Simulation summary

## Ta2Nb2MoP5 (P-6m2), P-6m2 order with 7% unlike pairs
MS1 results
remark: doubtful: it includes the strain energy of another functional's geometry
energy relative to the P-6m2 order with 13% unlike pairs: -2.636 meV/atom